{"compound": "Zr6CO", "space_group": "P-31c", "method": "r2SCAN", "states at the Fermi level per eV per atom of its element (Zr 4d)": 0.59, "states at the Fermi level per eV per atom of its element (C 2p)": 0.099, "states at the Fermi level per eV per atom of its element (O 2p)": 0.040}
{"compound": "In2Sn2Te5", "space_group": "C2/m", "method": "r2SCAN+rVV10", "electrons per atom (filled shells, Te 5s)": 1.7, "band centre from the valence band top (filled shells, Te 5s) [eV]": -11.45, "electrons per atom (filled shells, Te 5p)": 4.3, "band centre from the valence band top (filled shells, Te 5p) [eV]": -2.88}
{"compound": "Rb4CaCd3F12", "space_group": "Im-3m", "method": "r2SCAN with spin–orbit coupling", "valence spin splitting [meV]": 0.00, "valence spin splitting coefficient α [eV Å]": 0.00, "conduction spin splitting [meV]": 0.00, "conduction spin splitting coefficient α [eV Å]": 0.00}
{"compound": "Ba2Au3Ga4Bi", "space_group": "P-4m2", "method": "r2SCAN", "permittivity at 633 nm (ε1)": -3.8, "permittivity at 633 nm (ε2)": 20}
{"compound": "Li6CaCeO6", "space_group": "P-31c", "method": "r2SCAN", "electrons per atom (filled shells, Ce 5d)": 1.6, "band centre from the valence band top (filled shells, Ce 5d) [eV]": -2.02, "electrons per atom (filled shells, Ce 4f)": 0.9, "band centre from the valence band top (filled shells, Ce 4f) [eV]": -0.67, "electrons per atom (filled shells, O 2p)": 5.2, "band centre from the valence band top (filled shells, O 2p) [eV]": -1.14}
{"compound": "Pd8Pt2Ga", "space_group": "C2/m", "method": "r2SCAN", "states at Fermi level with spin-orbit coupling [per eV per atom]": 1.17}
{"compound": "Ta3Nb4In", "space_group": "P4/mmm", "method": "r2SCAN", "plasma frequency [eV]": 4.80, "rms Fermi velocity [×10⁵ m/s]": 4.03, "resistivity times mean free path [×10⁻¹⁶ Ω m²]": 9.11, "lowest plasma frequency [eV]": 4.68, "highest plasma frequency [eV]": 5.01, "resistivity times mean free path along best axis [×10⁻¹⁶ Ω m²]": 8.79}
{"compound": "Ni3Pt", "space_group": "Pmmm", "method": "r2SCAN", "volume [Å³ per atom]": 11.9}
{"compound": "NaCrPu2N4", "space_group": "Cmcm", "method": "HSE06", "computed gap of one spin [eV]": 3.11}
{"compound": "SrCa6Rh", "space_group": "C2/c", "method": "r2SCAN", "elastic constant (C46) [GPa]": 1.1}
{"compound": "CeIrSn", "space_group": "P-62m", "method": "r2SCAN", "mean Bader basin volume (Ce) [Å³]": 19.5, "mean Bader basin volume (Ir) [Å³]": 25.0, "mean Bader basin volume (Sn) [Å³]": 21.0}
{"compound": "Ag3PoF7", "space_group": "Cm", "method": "r2SCAN", "energy of formation [eV per atom]": -1.72}